DFT results

rev-vdW-DF2 run on CdI2-type ferrous iodide, Fe_i^× center, I-rich environment, 24 atoms per supercell finished: formation energy = 2.22 eV
PBEsol+D3 run on ordered GaTe0.5Se0.5 (R3m) (remark: doubtful: it includes the strain energy of another functional's geometry) finished: formation energy = -0.43 eV/atom
LDA+U run on brucite-type H2FeO2 finished: magnetic moment = 0.80 μB/atom
PBE+D3 run on GaAl3As2P2 (Pm) finished: volume = 21.9 Å³/atom
DFT-PBEsol run on ordered SrZr0.5Ti0.5O3 (I4/m) (remark: doubtful: the cell and its end members may not have kept one structure) finished: energy of mixing from SrTiO3 and SrZrO3 in the I4/mcm structure = 8.320 meV/atom
DFT (r2SCAN) run on WSSe, 2D slab finished: lattice constant a = 3.248 Å, height between the outermost atoms = 3.223 Å
DFT-PBE run on In2BPAs2 (I-4m2) finished: lattice constant a = 3.917 Å, lattice constant c = 17.72 Å
DFT-PBEsol run on ZrN (zirconium mononitride) (P6_3/mmc), (10-10)-oriented surface, 11.0 Å thick film finished: surface energy = 1.75 J/m2
PBE+D3(BJ) run on ordered Al0.5In0.25Ga0.25Te0.25Se0.75 (Cm) (remark: doubtful) finished: electron effective mass = 0.34 m_e
DFT-PBE run on CdPbSe2 (P4/mmm) finished: density = 7.355 g/cm³, mean distance to the nearest neighbour = 2.994 Å, mean distance from Pb to its 6 nearest neighbours = 2.998 Å, mean distance from Cd to its 6 nearest neighbours = 2.998 Å
AM05 run on TiO (titanium monoxide), (10-11) thin film, ca. 7 Å thick finished: density of states within about 0.2 eV of the Fermi level = 0.533 states/eV per atom
DFT (LDA) run on GaAl (Aem2) finished: volume = 18.9 Å³/atom
DFT-PBEsol run on TiSiO4 (titanium orthosilicate) (Cmmm), (010)-oriented surface, 12.6 Å thick film finished: calculated smallest direct gap = 1.082 eV
DFT-PBEsol run on SnGeSi4 (Imm2) (remark: doubtful: the gap is so narrow that the bands may be inverted) finished: hole mass (harmonic mean over directions) = 0.151 m_e
HSE06@PBE run on ordered In0.5Ga0.5Se (P6_3mc), 2D slab, layer count 1 (remark: doubtful) finished: ionization potential = 6.33 eV
r²SCAN+D3(BJ) run on HfSSe (P21/m) finished: calculated band gap = 1.05 eV
HSE06@PBE run on ordered PbS0.5Se0.5(110) surface (P4/mmm), 6.1 Å thick film finished: ionization potential = 4.81 eV
DFT-PBE run on MoAlGe (P3212) finished: volume = 15.3 Å³/atom
DFT-PBE run on MgS (P63mc), (10-10) surface, 10.5 Å film finished: surface energy = 0.86 J/m2
PET-OMat-S (machine-learned potential) run on CoNiSi4 (R-3m), Si_Ni^× center, 24 atoms per supercell, pure elements as reference finished: formation energy = 3.21 eV
RPBE run on rutile hafnium dioxide(001) surface, 11.2 Å thick film finished: calculated band gap = 3.65 eV [experiment: bulk HfO2 (phase not stated): band gap 5.8 eV (approximate)]
hybrid DFT (HSE06) run on Y2InCu3O6 (C2/m) finished: calculated band gap = 3.26 eV
DFT-PBEsol run on Ta5As4 (I4/m), neutral Ta vacancy (13-fold site), 27-atom cell finished: mean outward shift of the defect site's first shell of neighbours = -0.024 Å, largest shift of a host atom = 0.135 Å
HSE06@PBE run on CaFI (P63/mmc), (11-20) surface, 11.0 Å film finished: electron affinity = 1.83 eV